Simulation summary

crystal; system; functional; remark; silver-107 anisotropic hyperfine interaction parameter b (with A∥ = a + 2b) [MHz]
zinc-blende carborundum; silver substitutional on silicon, 3C polytype, charge 0, spin 3/2, about Td symmetry, nucleus: Ag with 4 C at 2.14 Å, part of the defect and with the most spin; HSE06; "transition-metal guests' couplings missed their lab check; the orbital term is left out, and may be large"; 0.00